| formula | symmetry | case | method | remark | result |
|---|---|---|---|---|---|
| D03 AlFe3 | - | Co at the Fe position (CoFe) (next to 8 Fe), sublattice concentration 1/24 | r²SCAN | - | density of states within about 0.4 eV of the Fermi level 0.753 states/eV per atom; spin polarisation near the Fermi level -54.52 %; net spin moment of the cell 58.89 μB; largest spin moment on one atom 2.702 μB |
| InPd5Se | P4/mmm | Sn at the In position (SnIn), sublattice concentration 1/4 | GGA-PBEsol | - | substitution energy 0.04 eV |
| NbYSi | I4/mmm | (100) face, 5.9 Å thick | r²SCAN | - | theoretical band gap 0.00 eV |
| Al4NP3 | R3m | (11-20) face, 9.2 Å thick | HISS | - | theoretical smallest direct gap 2.456 eV |
| WZn2MgO6 | R3 | neutral H interstitial defect (H_i), 40 atoms per supercell, pure elements as reference | r²SCAN | doubtful | formation energy 0.85 eV |
| BiNa2Fr | Pmmn | (010) face, 7.6 Å thick | GGA-PBEsol | - | surface energy 0.25 J/m² |
| Al5Cu4Co | C2/m | (100) face, 20.0 Å thick | r²SCAN | - | surface energy 1.80 J/m² |
| Ba2Pt4Ga3Sn | P-4m2 | neutral Pt vacancy (site 1 of 3), 30-atom cell | r2SCAN+SOC | - | density of states within about 0.4 eV of the Fermi level 0.477 states/eV per atom |